Simulation summary

an O vacancy near the interface of Hf0.5Zr0.5O2/SiO2 on Si(001), 0.1 Å into the amorphous Hf0.5Zr0.5O2 from interface 2, the first interface of SiO2 with Hf0.5Zr0.5O2, at a site bonded to 1 Si + 2 Zr, Fermi level at the VBM of Si, against O2 molecules
functional: r2SCAN meta-GGA
remark: one site in one model; the defect moves or rebonds away from this site; includes a wider rearrangement of the stack; a lower state of another sort isn't counted; a lower structure may be missing; not checked against measurements
defect formation energy in charge state +2: 4.80 eV

oxygen vacancy near the a-Al2O3/a-SiO2 interface, 3.2 Å inside amorphous Al2O3 from interface 2, site with 3 bonds to Al, E_F set at E_V of amorphous Al2O3, exchange with O2 molecules
functional: HSE06 hybrid DFT
remark: one site in one model; not checked against measurements
defect formation energy in charge state 0: 6.24 eV
defect formation energy in charge state -1: 11.97 eV

interstitial H near the interface of pseudomorphic Ge on Si(001), 4.1 Å into the Si from interface 1, bonded to 2 Si at charge +1, bonded to 1 Si at charge -1, Fermi level at the VBM of Ge, against H2 molecules
functional: HISS
remark: one site in one model; its depth differs with its charge; not checked against measurements
defect formation energy in charge state +1: 1.69 eV

OCFO adsorbed on Ir(100)
functional: optB88-vdW//rev-vdW-DF2
remark: the same calculation in rev-vdW-DF2 missed its lab check
E_f (vs. H2O(g), CH4(g), HF(g), H2(g)): 1.37 eV

Ga-vacancy defect near the interface of a pseudomorphically strained Al0.5Ga0.5N epilayer on GaN(0001), 4.1 Å into the Al0.5Ga0.5N from interface 1, the Ga face, (0001), of GaN against Al0.5Ga0.5N, at a site bonded to 4 N, Fermi level at the VBM of GaN, against α-Ga
functional: HISS
remark: one site in one model; the defect moves or rebonds away from this site; not converged with the cell's size; a hybrid's energy for a metal is a doubtful reference; not checked against measurements
defect formation energy in charge state +4: 4.69 eV

Rh(CH2CHCHCH2)Cp adsorbed on Rh(111) precovered with 12.7 H per nm², simulation cell of 1.57 nm² in the surface plane
functional: optB88-vdW//rev-vdW-DF2
remark: the same calculation in rev-vdW-DF2 missed its lab check on clean surfaces
formation energy (against Rh(CH2CHCHCH2)Cp(g)): -1.96 eV
E_ads − E_ads(clean surface), positive if weaker: 0.84 eV

HCOO on the (0001) surface of ruthenium precovered with 2.0 CH2CHCHCH2 species per nm², simulation cell of 1.02 nm² in the surface plane
functional: r2SCAN+rVV10//rev-vdW-DF2
remark: the same calculation in rev-vdW-DF2 missed its lab check on clean surfaces
formation energy E_f with respect to gaseous H2O, CH4 and H2: 0.76 eV
E_ads − E_ads(clean surface), positive if weaker: 0.02 eV

interstitial O near the interface of HfO2/SiO2 on Si0.5Ge0.5(001) strained to Si, 0.1 Å into the amorphous SiO2 from interface 1, the upper (001) face of Si0.5Ge0.5 against SiO2, bonded to 2 Si at charge 0, bonded to 2 Si at charge -2, Fermi level at the VBM of Si0.5Ge0.5, against O2 molecules
functional: HISS
remark: one site in one model; the defect moves or rebonds away from this site; not converged with the cell's size; not checked against measurements
defect formation energy in charge state 0: -4.19 eV
defect formation energy in charge state -1: -1.85 eV

SiH3 adsorbed on Si-precovered Mo(321) with 5.4 Si atoms per nm², simulation cell of 1.11 nm² in the surface plane
functional: r2SCAN+rVV10//rev-vdW-DF2
remark: the same calculation in rev-vdW-DF2 missed its lab check on clean surfaces; an adsorbed state may be short-lived
formation energy relative to SiH4(g) and H2(g): -2.09 eV
E_ads − E_ads(clean surface), positive if weaker: 0.65 eV

missing O atom near the interface of a HfO2 film on GaN(0001), 0.8 Å into the amorphous HfO2 from interface 1, the Ga face, (0001), of GaN against HfO2, at a site bonded to 1 Ga + 2 Hf, Fermi level at the VBM of GaN, against O2 molecules
functional: HISS
remark: one site in one model; includes a wider rearrangement of the stack; not converged with the cell's size; a lower structure may be missing; not checked against measurements
defect formation energy in charge state +2: 0.28 eV

N on O's site near the interface of Al2O3 on Al0.25Ga0.75N(0001), 2.9 Å into the amorphous Al2O3 from interface 2, the N face, (000-1), of Al0.25Ga0.75N against Al2O3, at a site bonded to 3 Al, Fermi level at the VBM of Al0.25Ga0.75N, against N2 molecules and O2 molecules
functional: HSE06 hybrid DFT
remark: one site in one model; its depth differs with its charge; not checked against measurements
defect formation energy in charge state +1: 5.35 eV

substitutional silicon defect (Si_C) near the SiO2-on-SiC interface (4H polytype, (1-100) plane), 5.6 Å into the 4H-SiC from interface 1, at a site bonded to 4 Si, Fermi level at the VBM of 4H-SiC, against Si and graphite
functional: HSE06 hybrid DFT
remark: one site in one model; not checked against measurements
defect formation energy in charge state +2: 4.20 eV
defect formation energy in charge state +1: 4.13 eV
defect formation energy in charge state 0: 4.55 eV

S on O's site near the interface of amorphous HfO2 on monolayer MoS2, 0.9 Å into the amorphous HfO2 from interface 2, at a site bonded to 3 Hf, Fermi level at the VBM of monolayer MoS2, against orthorhombic S8 and O2 molecules
functional: HISS
remark: one site in one model; includes a wider rearrangement of the stack; not converged with the cell's size; an unsure charge correction; not checked against measurements
defect formation energy in charge state +6: -7.01 eV

N on O's site in amorphous Ga-Zn oxide (Ga:Zn = 1:2), at an O site originally bonded to Ga at 1.86 Å, Ga at 1.88 Å, Zn at 1.96 Å, Fermi level at the conduction band minimum, against ½N2 and ½O2
functional: DD-PBE0
remark: a learned potential made the glass; not checked against measurements, and a related check on crystals missed; a single hole may be bound too weakly; one site in one model
formation energy in charge state 0: 4.46 eV

In_P near the pseudomorphic In0.5Ga0.5As/InP(001) heterointerface, 8.1 Å into the InP from interface 1, at a site bonded to 4 In, Fermi level at the VBM of In0.5Ga0.5As, against tetragonal In and black P
functional: HISS
remark: one site in one model; a hybrid's energy for a metal is a doubtful reference; not checked against measurements
defect formation energy in charge state +1: 2.81 eV
defect formation energy in charge state 0: 3.06 eV
defect formation energy in charge state -1: 3.66 eV
defect formation energy in charge state -2: 4.69 eV

interstitial H near the interface of HfO2 on Ge(001), 0.4 Å into the Ge from interface 2, the lower (001) face of Ge against HfO2, bonded to 1 O at charge +1, bonded to 1 O at charge -1, Fermi level at the VBM of Ge, against H2 molecules
functional: r2SCAN meta-GGA
remark: one site in one model; includes a wider rearrangement of the stack; the H stays a proton, with its electrons on the stack's own atoms; its depth differs with its charge; not checked against measurements
defect formation energy in charge state -1: 0.72 eV

an O vacancy near the interface of nitrided SiO2 on Si0.75Ge0.25(110) strained to Si, 3.4 Å into the amorphous SiO2 from interface 1, at a site bonded to 2 Si, Fermi level at the VBM of Si0.75Ge0.25, against O2 molecules
functional: HISS
remark: one site in one model; not checked against measurements
defect formation energy in charge state +2: 7.66 eV
defect formation energy in charge state +1: 7.60 eV
defect formation energy in charge state 0: 6.04 eV

atomic H adsorbed on Co/Si-terminated CoSi(100) precovered with 3.4 CO per nm², 1.17 nm² cell
functional: rev-vdW-DF2
remark: this method missed its lab check on clean surfaces
E_form (ref. H2(g)): -0.22 eV
E_ads − E_ads(clean surface), positive if weaker: 0.01 eV

interstitial Cl near the interface of Si4O5N2 on Si(001), 0.1 Å into the Si from interface 2, bonded to 1 Si at charge +1, bonded to 1 Si at charge -1, Fermi level at the VBM of Si, against Cl2 molecules
functional: HSE06 hybrid DFT
remark: one site in one model; includes a wider rearrangement of the stack; the defect moves or rebonds away from this site; not converged with the cell's size; not checked against measurements
defect formation energy in charge state -1: 1.14 eV

N(CH3)2 adsorbed on Al/Rh-terminated RhAl(110) precovered with 4.0 Cl per nm², 1.01 nm² cell
functional: optB88-vdW//rev-vdW-DF2
remark: the same calculation in rev-vdW-DF2 missed its lab check on clean surfaces; the layer rearranges into a higher form than its reference, and a lower one may exist
formation energy E_f with respect to gaseous CH4, NH3 and H2: 1.33 eV
E_ads − E_ads(clean surface), positive if weaker: 0.05 eV

CH3C(CH)CH on θ-CuAl2(101), Al/Cu termination
functional: rev-vdW-DF2
remark: this method missed its lab check; the surface itself rearranges
formation energy relative to CH4(g) and H2(g): 4.07 eV

AlHF adsorbed on Pt(111)
functional: optB88-vdW//rev-vdW-DF2
remark: the same calculation in rev-vdW-DF2 missed its lab check; some starts fell apart, so it may be short-lived
formation energy relative to Al(s) and HF(g): -2.92 eV

Si vacancy defect near the (001) Si/HfSiO4 interface, upper Si(001)/HfSiO4 interface 1, 4.6 Å into the Si, site with 4 Si bonding partners, E_F at the VBM of Si, against Si
functional: HISS
remark: one site in one model; a nearby site is lower; a lower state of another sort isn't counted; not checked against measurements
defect formation energy in charge state +2: 3.65 eV
defect formation energy in charge state 0: 3.86 eV
defect formation energy in charge state -2: 6.27 eV

adsorbed CoH(PF3) on Co/Si-terminated CoSi2(110)
functional: r2SCAN+rVV10//rev-vdW-DF2
remark: the same calculation in rev-vdW-DF2 missed its lab check
E_f (vs. Co(s), HF(g), PH3(g), H2(g)): -3.78 eV